With r²SCAN+U, we obtain for the ytterbium plutonium oxide YbPuO4 (R-3m) a mean atoms-in-molecules (AIM) charge on Yb of 2.19 e, a mean atoms-in-molecules (AIM) charge on Pu of 2.62 e and a mean atoms-in-molecules (AIM) charge on O of -1.20 e.

With r2SCAN, we obtain for SrAg5Al7 (Imm2) a mean atoms-in-molecules (AIM) charge on Sr of 1.30 e, a mean atoms-in-molecules (AIM) charge on Ag of -1.05 e and a mean atoms-in-molecules (AIM) charge on Al of 0.56 e.

With r²SCAN+rVV10, we obtain for the cesium calcium yttrium chloride CsCaYCl6 (P312) a mean atoms-in-molecules (AIM) charge on Cs of 0.90 e, a mean atoms-in-molecules (AIM) charge on Ca of 1.60 e, a mean atoms-in-molecules (AIM) charge on Y of 2.19 e and a mean atoms-in-molecules (AIM) charge on Cl of -0.78 e.

Calculations on CsCmW2O8 (C2/c) with r2SCAN yield a mean atoms-in-molecules (AIM) charge on Cs of 0.88 e, an average QTAIM charge on Cm of 2.25 e, a mean atoms-in-molecules (AIM) charge on W of 3.07 e and a mean atoms-in-molecules (AIM) charge on O of -1.16 e.

With r2SCAN, we obtain for cobalt monoboride (Cmcm) a mean atoms-in-molecules (AIM) charge on Co of 0.25 e and a mean atoms-in-molecules (AIM) charge on B of -0.25 e.

Calculations on the potassium cobalt palladium oxide K2Co2PdO6 (C2/m) with r²SCAN+U yield a mean atoms-in-molecules (AIM) charge on K of 0.85 e, a mean atoms-in-molecules (AIM) charge on Co of 1.49 e, a mean atoms-in-molecules (AIM) charge on Pd of 1.44 e and a mean atoms-in-molecules (AIM) charge on O of -1.02 e.

With r2SCAN, we obtain for Sr3Ir2As4 (C2/m) a mean atoms-in-molecules (AIM) charge on Sr of 1.40 e, a mean atoms-in-molecules (AIM) charge on Ir of -0.67 e and a mean atoms-in-molecules (AIM) charge on As of -0.72 e.

Calculations on C1 N1 Sb2 Sc4 (P-3m1) with r2SCAN yield a mean atoms-in-molecules (AIM) charge on Sc of 1.62 e, a mean atoms-in-molecules (AIM) charge on C of -2.25 e, a mean atoms-in-molecules (AIM) charge on Sb of -1.09 e and a mean atoms-in-molecules (AIM) charge on N of -2.05 e.

With r2SCAN, we obtain for intermetallic La2RhPd (C2/m) a mean atoms-in-molecules (AIM) charge on La of 1.34 e, a mean atoms-in-molecules (AIM) charge on Rh of -1.43 e and a mean atoms-in-molecules (AIM) charge on Pd of -1.24 e.

With r2SCAN, we obtain for intermetallic Mn2Pd3Al (P2/m) a mean atoms-in-molecules (AIM) charge on Mn of 0.79 e, a mean atoms-in-molecules (AIM) charge on Pd of -1.10 e and a mean atoms-in-molecules (AIM) charge on Al of 1.74 e.

Calculations on the gadolinium scandium oxide GdScO2 (R-3m) with r2SCAN yield a mean atoms-in-molecules (AIM) charge on Gd of 2.10 e, a mean atoms-in-molecules (AIM) charge on Sc of 0.82 e and a mean atoms-in-molecules (AIM) charge on O of -1.46 e.

Calculations on Gd4 N2 S1 Se2 (C2/m) with r2SCAN yield a mean atoms-in-molecules (AIM) charge on Gd of 1.89 e, a mean atoms-in-molecules (AIM) charge on N of -1.74 e, a mean atoms-in-molecules (AIM) charge on Se of -1.34 e and a mean atoms-in-molecules (AIM) charge on S of -1.39 e.

With r2SCAN, we obtain for the zirconium niobium ruthenium boride Zr3Nb3Ru10B4 (Amm2) a mean atoms-in-molecules (AIM) charge on Zr of 1.71 e, a mean atoms-in-molecules (AIM) charge on Nb of 1.28 e, a mean atoms-in-molecules (AIM) charge on Ru of -0.76 e and a mean atoms-in-molecules (AIM) charge on B of -0.34 e.

With r2SCAN, we obtain for the strontium silver selenide SrAg5Se4 (Immm) a mean atoms-in-molecules (AIM) charge on Ag of 0.32 e, a mean atoms-in-molecules (AIM) charge on Sr of 1.48 e and a mean atoms-in-molecules (AIM) charge on Se of -0.77 e.

With r²SCAN+rVV10, we obtain for C4H4KN3O5 (P21/c) a mean atoms-in-molecules (AIM) charge on K of 0.90 e, a mean atoms-in-molecules (AIM) charge on C of 1.12 e, a mean atoms-in-molecules (AIM) charge on O of -1.25 e, a mean atoms-in-molecules (AIM) charge on N of -0.54 e and a mean atoms-in-molecules (AIM) charge on H of 0.62 e.

With r2SCAN, we obtain for F6 Ge2 Rb1 Tl1 (C2/c) a mean atoms-in-molecules (AIM) charge on Rb of 0.92 e, a mean atoms-in-molecules (AIM) charge on Tl of 0.85 e, a mean atoms-in-molecules (AIM) charge on Ge of 1.46 e and a mean atoms-in-molecules (AIM) charge on F of -0.78 e.